| compound | symmetry | functional | remark | formation energy per atom [eV atom⁻¹] |
|---|---|---|---|---|
| ordered CdSn$_{0.5}$Ge$_{0.5}$As$_2$ | #82 | PET-OMat-S (machine-learned potential) | - | -0.1 |
| Al2CoCu | P4/mmm | PET-OMat-S (machine-learned potential) | - | -0.4 |
| ordered Sn$_{0.5}$Ge$_{0.5}$Se | #129 | DFT-r2SCAN | doubtful: it includes the strain energy of another functional's geometry | -0.1 |
| ordered AlP$_{0.75}$As$_{0.25}$ | #6 | PET-OMat-S (machine-learned potential) | - | -0.6 |